We ran CCSD(T)//ωB97X-D3(BJ) on gaseous PdI2 (name: palladium diiodide) (remark: not checked against measurements) and found that its ionization energy without geometry relaxation is 8.76 eV, its adiabatic ionization energy (rearranged cation) is 8.66 eV and its AEA is 3.77 eV.
When gaseous Rh(O)H2 (name: dihydridooxorhodium) is calculated with PBE0-D3(BJ)//ωB97X-D3(BJ) (remark: not checked against measurements), the ionization energy without geometry relaxation is 9.36 eV, the adiabatic ionization energy (rearranged cation) is 8.62 eV, the E(neutral) − E(anion) with both at the neutral equilibrium geometry is 1.79 eV, the AEA is 1.95 eV and the anion vertical detachment energy is 2.04 eV.
When gaseous Ir(MeCp) (name: (methylcyclopentadienyl)iridium) is calculated with CCSD(T)//ωB97X-D3(BJ) (remark: not checked against measurements), the ionization energy without geometry relaxation is 6.38 eV, the adiabatic ionization energy is 6.23 eV, the E(neutral) − E(anion) with both at the neutral equilibrium geometry is 1.09 eV, the AEA is 1.23 eV and the anion vertical detachment energy is 1.34 eV.
We ran r2SCAN-D4//ωB97X-D3(BJ) on gaseous Al(OH2) (name: aquaaluminium) (remark: not checked against measurements; a structure keeps a stray imaginary mode; the neutral has a lower form) and found that its ionization energy without geometry relaxation is 5.28 eV, its adiabatic ionization energy is 5.25 eV and its adiabatic electron affinity (AEA) for forming the rearranged anion is 2.84 eV.
When gaseous Si(CH2tBu)Cl3 (name: trichloro(neopentyl)silane) is calculated with B2GP-PLYP-D3(BJ)//ωB97X-D3(BJ) (remark: not checked against measurements), the ionization energy without geometry relaxation is 10.58 eV, the adiabatic ionization energy is 9.75 eV and the anion vertical detachment energy is 2.47 eV.
We ran B2GP-PLYP-D3(BJ)//ωB97X-D3(BJ) on gaseous SiF3(NH3) (name: amminetrifluorosilicon) (remark: not checked against measurements) and found that its ionization energy without geometry relaxation is 8.22 eV, its adiabatic ionization energy is 5.44 eV, its E(neutral) − E(anion) with both at the neutral equilibrium geometry is 0.62 eV, its electron affinity (adiabatic, anion in loosely held pieces) is 2.17 eV and its VDE of the anionic complex of weakly interacting fragments is 3.45 eV.
We ran r2SCAN-D4//ωB97X-D3(BJ) on gaseous WO2 (name: tungsten dioxide) (remark: not checked against measurements) and found that its ionization energy without geometry relaxation is 8.73 eV, its adiabatic ionization energy is 8.69 eV, its E(neutral) − E(anion) with both at the neutral equilibrium geometry is 1.89 eV, its AEA is 2.10 eV and its anion vertical detachment energy is 2.26 eV.
When gaseous ZnFI (name: fluoroiodozinc) is calculated with B2GP-PLYP-D3(BJ)//ωB97X-D3(BJ), the ionization energy without geometry relaxation is 10.21 eV.